bare NiSi(010), in the setting Pnma, whose b is the shortest axis, surface Ni atom (bonded to 4 Si, and to Cl and Ta of the adsorbate; 0.3 Å above the adsorbate-free surface's top heavy atom) beside intact adsorbed TaCl5, coverage 0.89 per nm² / r²SCAN on r²SCAN+rVV10 geometries (remark: the thin slab distorts; the surface is metastable, as it has a lower form; at best metastable, as a reacted form is lower) / Bader charge of Ni (ground state) -0.32 e / Bader charge of Ni (with the core hole, counting its charge) 0.04 e